First-principles data

* α-quartz SiO2(10-10) with 7.6 vicinal silanols per nm², after adsorbing 1.5 HCl per nm², 1.31 nm² cell: r2SCAN+rVV10 mean net atomic charge (Bader) of added H with 1 Cl neighbours 0.44 e, ⟨d(H–Cl)⟩ for added H bonded to 1 Cl 1.341 Å
* an extra Ni atom in amorphous sp²-bonded BN, mean over cells' lowest sites: HSE06 on r2SCAN geometries (remark: not checked against measurements; the glass is a bond-switching model) (+/2+) defect level above the top of the valence band 0.69 eV, (0/+) defect level above the top of the valence band 2.09 eV
* a-In2O3, O atom (bonded to 4 In at 2.13 to 2.27 Å), melt-quench model no. 5, without defects: HSE06 on r2SCAN geometries (remark: such values missed their lab check; a learned potential made the glass) oxygen-17 quadrupolar coupling C_Q 1.74 MHz
* amorphous In-Ga-O with In:Ga = 1:2, In atom (bonded to 5 O at 2.09 to 2.32 Å), melt-quench model no. 5, without defects: r2SCAN meta-GGA (remark: such values missed their lab check, which had only other elements; a learned potential made the glass; the sign means little, as η is near 1) ¹¹⁵In NQCC (C_Q) 198 MHz, η_Q 0.92
* hydroxyl-covered anatase TiO2(001) with a terminal OH density of 4.7 × 10¹⁴ cm⁻², surface O atom (bonded to 2 H and Ti; donating an H bond to O; 0.4 Å above the adsorbate-free surface's top heavy atom) beside reacted MeSO3H (split into CH3O3S (on Ti) and H (on O)), adsorbate coverage of 0.78 per nm²: r2SCAN on r2SCAN+rVV10 geometries (remark: the real surface's full reconstruction is left out; other products may be lower) ground-state q_Bader(O) -1.31 e, Bader charge on core-ionised O, counting the hole's positive charge -0.87 e
* 4H-SiC, Sc_Si–O_i center, 4H polytype, charge 0, spin 1/2, on the quasi-cubic site of Si, about Cs symmetry, nucleus: Si with 4 C at 1.83 to 1.88 Å, 1.83 Å from the atom with the most spin, mean of 2 alike: PBEsol on HSE06 geometries net unpaired spin inside the atomic Voronoi polyhedron 0.009 electrons
* Al(N(CH3)2)3* + RuCl4* → Al(N(CH3)2)3Cl* + RuCl3* on the Al/Ru-terminated RuAl(110) surface: harmonic transition-state theory on optB88-vdW//rev-vdW-DF2 (remark: the same calculation in rev-vdW-DF2 missed its lab check on barriers; further bonds break past the saddle) log10 of the forward rate constant in site⁻¹ s⁻¹ at 200 °C and unit coverages 3.0, log10 of the forward rate constant in site⁻¹ s⁻¹ at 300 °C and unit coverages 5.0, log10 of the forward rate constant in site⁻¹ s⁻¹ at 400 °C and unit coverages 6.3, log10 k_b (s⁻¹ per site, unit coverages) at 300 °C 10.2
* GaN, Ni_Ga defect, q = -1, S = 2/2, n_def = 1×10²⁰ cm⁻³, without phonon–carrier scattering, orientational average: PBEsol (partly with r2SCAN force constants) + T-matrix and Boltzmann transport (remark: the same calculation in r2SCAN missed its lab check on dopants that give free carriers; the defect's scattering is probably a little low; leaves out scattering by the defect's spin or reorientation; from a small supercell, whose images affect the defect strongly; sensitive to a small gap between the defect's levels) phonon thermal conductivity at 300 K with defect-induced force-constant changes but no mass difference 103 W m-1 K-1
* (110) slab in vacuum with 2 cation layers cleaved from bulk α-PbO2-type GeO2 (space group Pbcn), 4.3 x 5.3 x 4.8 Å reference cell for hkl, uncovered surfaces: r2SCAN+rVV10 (remark: not checked against measurements) surface energy γ (mean of both faces) 1.57 J m-2, formation energy from the bulk rutile polymorph (P42/mnm) 899.4 meV per cation, energy of the parent bulk crystal relative to bulk rutile (P42/mnm) 99.7 meV per cation, size of the vacuum-level shift from one face to the other 0.00 eV
* H_fcc/Ru(0001) at θ_H = 1, C atom (in a molecule with no bond to the surface; bonded to 2 H, C and Al; one of 3 alike) of intact adsorbed AlEt3, adsorbate coverage of 0.99 per nm²: PBEsol ΔSCF on r2SCAN+rVV10 geometries (remark: its lab check passed, but had no case like this) C 1s core-level binding energy relative to E_F (calibrated against one experimental peak) 282.89 eV
* reactant complex (RC) of the oxidative addition Ru(CH2CHCH2)2(g) + Si2H6(g) → Ru(CH2CHCH2)2(SiH3)2(g), singlet state: PBE0-D3(BJ)//ωB97X-D3(BJ) (remark: not checked against measurements) relative enthalpy at 298 K (vs. separated reactants) -143.6 kJ/mol
* h-BN, C_B–Mg_B center, at the measured lattice, charge +1, spin 1/2, about C1 symmetry, nucleus: C with 3 N at 1.31 to 1.40 Å, part of the defect, 4.02 Å from the atom with the most spin: HSE06 hybrid DFT smallest-magnitude principal value of the ¹³C hyperfine tensor 0.03 MHz, ¹³C hyperfine tensor eigenvalue with the second-largest absolute value 0.89 MHz, ¹³C hyperfine tensor eigenvalue with the largest absolute value -0.97 MHz, core spin-polarisation contribution to the ¹³C Fermi contact term 0.05 MHz
* pristine (-111) facet of m-ZrO2, surface Zr atom (bonded to 6 O, and to Se of the adsorbate; 0.8 Å below the adsorbate-free surface's top heavy atom; one of 2 alike) beside reacted H2Se (split into HSe (on Zr) and H (on O)), adsorbate coverage of 0.75 per nm²: PBEsol ΔSCF on r2SCAN+rVV10 geometries (remark: its lab check passed, but had no case like this; other products may be lower; less sure for a transition metal in a compound) Zr 3d5/2 CLS relative to the substrate component -0.23 eV
* In-Ga-Zn oxide (amorphous, 2:1:3 metal atomic ratio), O atom (bonded to 1 In, 1 Ga and 1 Zn at 1.81 to 2.12 Å), melt-quench model no. 5, without defects: r2SCAN meta-GGA (remark: such values missed their lab check; a learned potential made the glass) oxygen-17 quadrupolar coupling C_Q 4.26 MHz, η_Q 0.46
* the reaction Cu(acac)2(g) + SiH(CH3)3(g) → Cu(s) + Si(CH3)3(OC(CH3)(CHC(CH3)(O)))(g) + Hacac(g), Hacac: acetylacetone (enol), acac: acetylacetonate: optB88-vdW//rev-vdW-DF2 (remark: this method missed its lab check, putting depositions too far uphill) reaction energy without zero-point or thermal corrections -1.44 eV, free energy of reaction, ΔG_r, at 200 °C and a partial pressure of 1 bar for each gas -1.48 eV, free energy of reaction, ΔG_r, at 300 °C and a partial pressure of 1 bar for each gas -1.50 eV, free energy of reaction, ΔG_r, at 400 °C and a partial pressure of 1 bar for each gas -1.53 eV
* BP (space group F-43m), under (111)[11-2] shear, all other stress components relaxed: r2SCAN meta-GGA (remark: on a k-mesh that may miss the band edges) calculated E_gap (shear strain = 0%) 1.41 eV, calculated E_gap (shear strain = 1.4%) 1.24 eV, calculated E_gap (shear strain = 3.5%) 0.96 eV, calculated E_gap (shear strain = 7%) 0.49 eV, calculated E_gap (shear strain = 10.5%) 0.00 eV, calculated E_gap (shear strain = 14%) 0.00 eV